## tetragonal RuNiBaGe2(100) surface (space group I-4m2), 6.1 Å thick
r2SCAN+rVV10 results
DOS near EF (about ±0.2 eV): 0.463 states/eV per atom

## In2BiTe (space group Cmcm), (001) surface, 15.3 Å film
DFT (LDA) results
DOS near EF (about ±0.2 eV): 0.312 states/eV per atom

## PdNiIn2Bi (space group P3m1), (11-20) surface, 4.5 Å film
HSE03 results
DOS near EF (about ±0.2 eV): 0.562 states/eV per atom

## orthorhombic In2Y3Sr(110) surface (space group Pmc2_1), 14.0 Å thick
hybrid DFT (HSE06) results
DOS near EF (about ±0.2 eV): 0.636 states/eV per atom

## La2Sc (space group R32), (10-10) surface, 5.3 Å film
DFT (LDA) results
DOS near EF (about ±0.2 eV): 1.724 states/eV per atom

## PtTe5, (100) surface slab, approximately 10 Å thick, with Se on the outermost Te sites
HSE12s+SOC results
DOS near EF (about ±0.2 eV): 0.376 states/eV per atom

## tetragonal Rh2ZrHf3(110) surface (space group P4/mmm), 4.6 Å thick
DFT (r2SCAN) results
DOS near EF (about ±0.2 eV): 0.875 states/eV per atom

## trigonal Al3AgNiPt(11-20) surface (space group P3m1), 4.3 Å thick
EV93 results
remark: doubtful
DOS near EF (about ±0.2 eV): 0.719 states/eV per atom

## orthorhombic Ga2Pd2Ba3(100) surface (space group Immm), 4.3 Å thick
r2SCAN+SOC results
DOS near EF (about ±0.2 eV): 0.710 states/eV per atom

## tetragonal Mo4Ta5Hf(110) surface (space group P4/mmm), 4.5 Å thick
DFT (r2SCAN) results
remark: doubtful
DOS near EF (about ±0.2 eV): 1.065 states/eV per atom

## monoclinic PdLa2Ge2 (space group C2/m)
vdW-DF3-opt1 results
DOS near EF (about ±0.2 eV): 0.610 states/eV per atom

## tetragonal CuUPO(100) surface (space group P4/nmm), 3.7 Å thick
LDA+U results
DOS near EF (about ±0.2 eV): 0.225 states/eV per atom
spin polarization P close to the Fermi level: 58.62 %
maximum site-projected spin moment: 1.627 μB